DFT results

amorphous form of InGaZnO$_{4}$, Ga atom (bonded to 5 O at 1.86 to 2.01 Å), no defects, quench #6
functional: r²SCAN
remark: such values missed their lab check; a learned potential made the glass
quadrupole coupling C_Q of ⁷¹Ga: 13.0 MHz
field-gradient asymmetry η: 0.57

MoO2(CH3)Cl adsorbed on Mo(110)
functional: rev-vdW-DF2
shortest bond from adsorbate Mo to surface Mo: 2.48 Å
shortest bond from adsorbate C to surface Mo: 2.54 Å
shortest bond from adsorbate H to surface Mo: 2.13 Å
shortest bond from adsorbate Cl to surface Mo: 2.71 Å
shortest bond from adsorbate O to surface Mo: 2.09 Å
Mo-C bond length within the adsorbate: 2.17 Å

Si(100)-(2×1), with one OH and one H on each dimer, and every OH on the same side of the row, after replacing 0.8 OH per nm² by F, 1.18 nm² cell
functional: RPBE//r2SCAN+rVV10
remark: r2SCAN+rVV10 missed its lab check on level shifts
shift of the vacuum level from the unmodified surface (against the potential deep in the slab): 0.24 eV

single gas-phase pair of neutral Na and Cu atoms, lowest-lying state found, classical elastic scattering, repulsive part of the interaction, vs. relative kinetic energy
functional: scalar-relativistic PBE0
remark: not checked against measurements
momentum-transfer cross section (at 100 eV): 2.72 Å²
momentum-transfer cross section (at 300 eV): 1.59 Å²
momentum-transfer cross section (at 1000 eV): 0.750 Å²
momentum-transfer cross section (at 3000 eV): 0.345 Å²

reaction RhCp(CO)* → Rh(CO)* + (Cp)* on Rh(211)
functional: r2SCAN+rVV10//rev-vdW-DF2
remark: the same calculation in rev-vdW-DF2 missed its lab check; the saddle has no imaginary mode on a rigid slab; the slab's lower magnetic state isn't used
activation barrier from the adsorbed reactant: 0.41 eV

HCl adsorbate on 4H-SiC(0001) with a complete Si–OH termination layer, molecularly adsorbed at 1.02 per nm²
functional: RPA@PBEsol//r2SCAN+rVV10
remark: not checked against measurements; an idealized termination
adsorption energy (negative if bound): -0.19 eV

wurtzite ZnO (space group P63mc), P on Zn's site, charge +3, no free-carrier scattering, 1e20 defects/cm³, averaged over directions
functional: r2SCAN + T-matrix and Boltzmann transport
remark: this method missed its lab check on dopants that give free carriers; the defect's scattering is probably a little low
lattice thermal conductivity at 200 K: 32.4 W/(m K)
lattice thermal conductivity at 400 K: 18.1 W/(m K)
lattice thermal conductivity at 600 K: 12.7 W/(m K)

a-Al$_{2}$O$_{3}$ with F coverage of 7.2 nm⁻², surface Al atom (bonded to 2 F and 3 O, and to Cl of the adsorbate; 3.3 Å below the adsorbate-free surface's top heavy atom) beside intact adsorbed TiCl4, areal coverage of 0.90 per square nanometer
functional: r2SCAN ΔSCF on r2SCAN+rVV10 geometries
remark: its lab check passed, but had no case like this; one small patch, and a learned potential made the glass; the surface is metastable, as it has a lower form; partly dissociated, with a bond stretched by over 18%; a bond of the surface opens
core-level Al 2p3/2 binding-energy shift (relative to the substrate's own line): 0.49 eV
initial-state part of the Al 2p3/2 shift (relative to the substrate's own line): 0.52 eV
final-state (screening) part of the Al 2p3/2 shift (relative to the substrate's own line): -0.03 eV

reaction [Co(NO$_{3}$)(H$_{2}$O)$_{5}$]⁺ + NO$_{3}$⁻ ⇌ [Co(NO$_{3}$)$_{2}$(H$_{2}$O)$_{3}$] + 2 H$_{2}$O in aqueous solution, ligand, in any protonation state: nitrate
functional: PBE0-D3(BJ)/SMD//B3LYP-D4 with no outer waters
remark: the same calculation in ωB97M-V/SMD missed its lab check; the method's mean absolute error on like measurements is 8.8 log units
log10 of the binding constant at 25 °C: 0.0

CrB-type scandium monosilicide, no grain boundaries, completely diffuse surface scattering, orientation average
functional: RPBE + a Boltzmann size-effect model
remark: not checked against measurements; its bulk resistivity comes from a calculation that missed its lab check
thin-film resistivity at 295 K (5 nm thick): 60.3 μΩ cm
thin-film resistivity at 295 K (10 nm thick): 45.7 μΩ cm
thin-film resistivity at 295 K (20 nm thick): 38.1 μΩ cm
thin-film resistivity at 295 K (50 nm thick): 33.7 μΩ cm

perovskite SrTiO3 with 1 Al for Ti and 1 interstitial H in 8 formula units, lowest arrangement found, stress-free, space group P1, pseudocubic axes a ≤ b ≤ c, single domain at 0 K and fixed strain
functional: LDA
remark: the same calculation in r2SCAN+rVV10 missed its lab check; functionals disagree over twofold along one direction; the cell is polar, so this may be a frozen ferroelectric's response; omits the quantum motion that keeps real SrTiO3 non-polar
lowest principal static permittivity: 96.6
middle principal static permittivity: 143
highest principal static permittivity: 211

gaseous CF3CF2CCCF2
functional: ωB97M-V//ωB97X-D3(BJ)
remark: not checked against measurements
adiabatic electron affinity: 2.35 eV

α-cristobalite SiO$_{2}$(101) surface with a single-silanol density of 4.9 nm⁻², reaction O-TaCl4* + H2O → O-TaCl3(OH)* + HCl (co-reactant's ligand exchange; following O-H* + TaCl5 → O-TaCl4* + HCl; the grafted Ta is bonded to one O and one OH of the surface), in-plane supercell area 1.63 nm²
functional: transition-state theory on ωB97M-V//r2SCAN+rVV10
remark: r2SCAN+rVV10 missed its lab check on barriers; a lower path may exist; the products lie above the transition state
log10 of the rate of crossing the barrier in s⁻¹ (from the gas at 1 Torr, per free site, 300 °C): 3.8
log10 of the rate of crossing the barrier in s⁻¹ (from the gas at 1 Torr, per free site, 400 °C): 3.6
log10 of the rate constant of crossing the barrier in s⁻¹ (from the adsorbed state, 100 °C): 0.2
log10 of the rate constant of crossing the barrier in s⁻¹ (from the adsorbed state, 200 °C): 3.0
log10 of the rate constant of crossing the barrier in s⁻¹ (from the adsorbed state, 300 °C): 4.7
log10 of the rate constant of crossing the barrier in s⁻¹ (from the adsorbed state, 400 °C): 6.0

elementary step SiClF$_{3}$* → SiClF$_{2}$* + F* at the Co/Si-terminated (100) surface of CoSi
functional: optB88-vdW//rev-vdW-DF2
remark: not checked against measurements
reaction energy (each species adsorbed separately): -0.66 eV

hafnium oxide (space group Pca2$_{1}$, orthorhombic), substitutional strontium impurity at the hafnium site (Sr$_{Hf}$), lowest-energy configuration for each charge state
functional: r²SCAN
remark: not checked against measurements
relaxation volume (charge 0): 14.6 Å³
slope of the formation energy with tensile biaxial strain in the (001) plane (charge 0): -202 meV/%
slope of the formation energy with tensile strain under uniaxial stress along [100] (charge 0): -82 meV/%

oxygen vacancy near the a-HfO$_{2}$/a-In$_{3}$GaZn$_{2}$O$_{8}$ interface, 2.0 Å into the amorphous In3GaZn2O8 from interface 2, total charge +2, reaction: H in the O vacancy + H on a nearby anion → the vacancy + H2
functional: r2SCAN + harmonic transition-state theory
remark: one path at one site in one model; only H's modes are counted, with one too many at the saddle; no tunnelling; not checked against measurements
kinetic isotope effect on the forward rate, hydrogen over deuterium (at 125 °C): 1.5
kinetic isotope effect on the forward rate, hydrogen over deuterium (at 400 °C): 1.1
kinetic isotope effect on the reverse rate, hydrogen over deuterium (at 125 °C): 1.0
kinetic isotope effect on the reverse rate, hydrogen over deuterium (at 400 °C): 1.0

shorted PbZr$_{0.5}$Ti$_{0.5}$O$_{3}$ FeCAP (P4mm phase, (001) orientation) with MoO$_{2}$-terminated SrMoO$_{3}$(001) on both sides, 17 cation planes thick, ending in PbO, ordered alloy, cubic perovskite SrMoO3 strained to fit the film, abrupt single-domain model, at the interface that the polarization points toward
functional: r2SCAN+rVV10
remark: not checked against measurements
distance from the film's outermost cations to the electrode's first plane: 1.75 Å
buckling of the electrode's first plane: 0.06 Å
Bader charge of the nearer half of the electrode: -1.94 e/nm²
mean Bader charge of the film's outermost O: -1.26 e
greatest height of the film's O beyond its outermost cations: -0.29 Å

amorphous In-Ga-Zn oxide (In:Ga:Zn = 3:1:1), O atom (bonded to 2 In and 2 Zn; 2.84 Å from the defect) at an O vacancy (charge 0; the missing O was bonded to 1 In and 2 Ga; nearest metals Ga at 1.6 Å, In at 1.7 Å, Ga at 2.4 Å, Zn at 2.6 Å and In at 3.4 Å)
functional: HSE06 on r2SCAN geometries
remark: such values missed their lab check; a learned potential made the glass
quadrupole coupling C_Q of ¹⁷O: 2.98 MHz

gas-phase reaction Pt(MeCp)2 → Pt(MeCp) + MeCp
functional: r2SCAN-D4//PBE0-D3(BJ)
remark: not checked against measurements
bond dissociation enthalpy at 298 K: 303.4 kJ/mol

wurtzite Al0.75Sc0.25N with Ca on 8.33% of the cation sites and Ti on 8.33% of the cation sites, stress-free, one quasi-random Al28Sc12Ti4Ca4N48 cell, single domain
functional: r²SCAN
remark: not checked against measurements
elastic constant C11: 281 GPa
elastic constant C12: 144 GPa
elastic constant C13: 124 GPa
elastic constant C33: 205 GPa
elastic constant C44: 94 GPa

loss of one Cl atom from adsorbed SiH$_{2}$Cl to the Ru(0001) surface, leaving SiH$_{2}$* and Cl*
functional: optB88-vdW//rev-vdW-DF2
remark: the same calculation in rev-vdW-DF2 missed its lab check
activation barrier from the adsorbed reactant: 0.25 eV

ullmannite-type NiSbSe, cell and coordinates from the r²SCAN meta-GGA
functional: HSE06
mean Fermi velocity: 4.76 ×10⁵ m/s

Y$_{2}$ReC$_{2}$ (space group Pnma, orthorhombic), crystal structure from r2SCAN, cell edges b, a, c in order of increasing length
functional: LAK + Boltzmann transport with a constant relaxation time
remark: the same calculation in r2SCAN missed its lab check on Hall coefficients for a constant mean free path; the mean Hall coefficient's sign depends on the scattering that is assumed
ordinary weak-field Hall coefficient at 295 K (negative if electron-like) (field along a): -7.91 ×10⁻¹⁰ m³/C
ordinary weak-field Hall coefficient at 295 K (negative if electron-like) (field along b): 10.8 ×10⁻¹⁰ m³/C
ordinary weak-field Hall coefficient at 295 K (negative if electron-like) (field along c): -9.52 ×10⁻¹⁰ m³/C
ordinary weak-field Hall coefficient at 295 K (negative if electron-like) (averaged over directions): -2.20 ×10⁻¹⁰ m³/C

gaseous BF(NH3), name: amminefluoroboron
functional: ωB97M-V without VV10//ωB97X-D3(BJ)
remark: not checked against measurements
mean static electronic polarizability: 5.41 Å³

the first transition state in the aqueous cleavage of the Si-O bond of Si(OSiH3)F2-OSiH3 (a cluster model of SiO2) by acid hydrolysis with H3O⁺, 3 further explicit waters, etchant at 1 mol/L, associative path; at this point: Si-O forms
functional: B3LYP-D4/C-PCM
Si-O distance (bond to the leaving group): 1.610 Å
magnitude of the imaginary frequency: 152 cm-1
Si-O distance (forming bond): 2.292 Å
angle between the forming bond and the bond to the leaving group: 83 degrees

bare Si(001)-2×1 surface, reaction BH3(g) → BH2* + H* (dissociative adsorption; BH2 goes to the As atom and H to the Si atom) at the two atoms of one dimer (bare Si and bare As), in-plane supercell area 2.36 nm²
functional: HSE06-D3(BJ)//r2SCAN+rVV10
remark: r2SCAN+rVV10 missed its lab check on barriers; a barrierless path may exist; a higher saddle may lie on the way; its electronic state is in doubt; the adsorbed state is at another site; the saddle may be that of another motion
activation barrier (from the adsorbed state): 1.29 eV

a-In-Ga-O (cation ratio In:Ga = 1:1), O atom (bonded to 4 In at 2.16 to 2.25 Å), no defects, quench #3
functional: r²SCAN
remark: such values missed their lab check; a learned potential made the glass
quadrupole coupling C_Q of ¹⁷O: 3.84 MHz
field-gradient asymmetry η: 0.69

Nb$_{5}$Sb$_{4}$ (space group I4/m, tetragonal), cell and coordinates from the r²SCAN meta-GGA
functional: PBEsol + Boltzmann transport with a constant mean free path
remark: the same calculation in r2SCAN missed its lab check
apparent carrier density from the size of the mean Hall coefficient at 295 K: 1.34 ×10²² cm⁻³
Hall mobility at 295 K per nm of mean free path: 1.93 cm²/(V s)

zinc blende GaN with compensating vacancies on 4.17% of the cation sites and compensating vacancies on 4.17% of the N sites, stress-free, Ga46N46 cell
functional: PBEsol
remark: the same calculation in HSE06 missed its lab check
calculated band gap (counting any defect levels): 0.23 eV

a-InGaZnO (In:Ga:Zn = 4:1:1), O atom (neighbours In at 2.18 Å (which has 5 O), In at 2.21 Å (6 O), In at 2.23 Å (6 O), Zn at 2.30 Å (5 O); 4.8 Å from the defect) at an O vacancy holding one H (charge 0; as H on metal; the missing O was bonded to 3 In and 1 Zn; nearest metals Zn at 1.6 Å, In at 2.1 Å, In at 2.2 Å, In at 3.6 Å and In at 3.6 Å)
functional: HSE06 on r2SCAN geometries
remark: not checked against measurements; a learned potential made the glass; this form is never the stable one in HSE06
isotropic ¹⁷O hyperfine coupling: -52.5 MHz
principal ¹⁷O hyperfine value (smallest in size): -38.0 MHz
principal ¹⁷O hyperfine value (middle in size): -38.9 MHz
principal ¹⁷O hyperfine value (largest in size): -80.6 MHz

[Mn(C$_{3}$H$_{4}$N$_{2}$)(H$_{2}$O)$_{5}$]²⁺(aq), octahedral, sextet, ligand bound by 1 ring N, protonated at ring N; ligand, in any protonation state: pyrazole
functional: B3LYP-D4/C-PCM with no outer waters
O-H bond length of the most positive H: 0.971 Å
zero-point energy: 504.6 kJ/mol
coordination number of Mn: 6

HF-induced Si–O bond scission in Si(CH$_{3}$)(OH)$_{2}$–OSiH$_{3}$ (low-k OSG cluster model) in water, plus 3 explicit H2O, etchant conc. 1 M, proceeding associatively
functional: ωB97M-V/SMD//B3LYP-D4
remark: this method missed its lab check
Gibbs energy barrier at 25 °C (largest rise from the reactants or any minimum reached first): 71.5 kJ/mol
log10 of the Eyring rate per bond in s⁻¹ (25 °C, 1 mol/L of etchant): 0.3
log10 of the second-order Eyring rate constant per bond in L mol⁻¹ s⁻¹ (25 °C, dilute limit): 0.3